Si, nearest-neighbor N_i–C_Si pair, in its lowest form at each charge
functional: r²SCAN
lowest diagonal component of the elastic dipole tensor in its principal axes, for charge state +1 and a Fermi level at the valence band edge (positive if it swells the crystal): -22.6 eV
elastic dipole P_mid (intermediate eigenvalue, positive for outward expansion of the crystal), charge +1, E_F = VBM: -10.1 eV
largest principal elastic dipole component, q = +1, Fermi level referenced to and set at the VBM (positive sign for lattice dilation): 0.0 eV

reaction B(CF3)2(g) + e⁻ → B(CF3)(g) + CF3⁻(g)
functional: PBE0-D3(BJ)//ωB97X-D3(BJ)
remark: not checked against measurements
thermochemical onset at 0 K: 1.96 eV